Calculated properties

* orthorhombic ordered WSi1.5Ge0.5 [No. 38], (010) surface, 4.6 Å thin film: PBE mean nearest-neighbour distance 2.571 Å, slab thickness between the outermost nuclei 3.214 Å, minimum distance between any two atoms 2.534 Å
* trigonal Cd2AsCl [No. 156], (11-20) surface, 4.4 Å thin film: r²SCAN+D3(BJ) E_vac − E_CBM 3.63 eV
* β-Ge3N4 [P63/m], (0001) surface, 7.8 Å film: PBEsol ionization energy 5.99 eV
* orthorhombic ordered Mg0.5Zn0.5O [No. 65]: PBEsol Hill shear modulus 33.56 GPa, VRH Young's modulus 92.16 GPa, Poisson's ratio from the Hill-averaged bulk and shear moduli 0.373, polycrystalline longitudinal elastic wave velocity v_l 6.365 km s⁻¹, shear sound speed (polycrystalline) 2.865 km s⁻¹, Debye temperature from elastic constants 416.2 K
* trigonal NaLi2Ga3S3Se3 [No. 157]: PBEsol+D3(BJ) electron effective mass 0.41 mₑ
* rhombohedral ScSbSe2Te [No. 160], two-dimensional crystal, 2 ML: rev-vdW-DF2 cleaving energy 0.63 J/m²
* monoclinic Li3Ga2AlO6 [No. 12]: PBEsol bulk modulus B_0 138 GPa
* rhombohedral InGaO3 [No. 148], (0001) surface, 19.1 Å thin film: PBEsol E_vac − E_CBM 4.75 eV